First-principles data

We ran DFT-HSE06 on chalcopyrite CuAlS2 (I-42d) and found that its density is 3.444 g/cm³, its mean distance to the nearest neighbour is 2.279 Å, its lattice constant a is 5.338 Å, its lattice constant c is 10.47 Å and its mean distance from Al to its 4 nearest neighbours is 2.260 Å. Experimentally, it has a density of 3.47 g/cm³ (chalcopyrite) and a = 5.323, c = 10.44 Å (chalcopyrite, 298 K).